zinc-blende BP (F-43m), carbon on the boron site by DFT (r2SCAN) -> Bader charge of the C atom in charge state +1 -1.50 e, Bader charge of the C atom in charge state 0 -1.40 e
ferroelectric orthorhombic ZrO2, carbon on the zirconium site by DFT (r2SCAN) -> Bader charge of the C atom in charge state +4 2.34 e, Bader charge of the C atom in charge state +3 2.33 e, Bader charge of the C atom in charge state 0 2.33 e, Bader charge of the C atom in charge state -2 1.21 e